Calculations on a Cl dopant on a Se site (site 1 of 2) in Pb7S2Se3Te2 [P-1] (1 in 6) with HSE06 yield a calculated widest band gap in the vicinity of the Fermi level of 0.814 eV and a calculated ε(lowest unoccupied) − ε(highest occupied) of 0.000 eV.
With HSE06, we obtain for 4H-silicon carbide a calculated widest band gap in the vicinity of the Fermi level of 3.140 eV and a calculated ε(lowest unoccupied) − ε(highest occupied) of 3.140 eV. Measurements on it find a band gap of 3.26 eV (4H, 300 K).
Calculations on a Co dopant on a Be site in zinc-blende beryllium selenide (1 in 16) with evGW0@r2SCAN yield a calculated widest band gap in the vicinity of the Fermi level of 3.422 eV and a calculated ε(lowest unoccupied) − ε(highest occupied) of 3.422 eV. Experimentally, undoped BeSe (F-43m) has a band gap of 4.2 eV.
With AM05+U, we obtain for LaNiO6At [P312] a calculated widest band gap in the vicinity of the Fermi level of 0.511 eV and a calculated ε(lowest unoccupied) − ε(highest occupied) of 0.385 eV.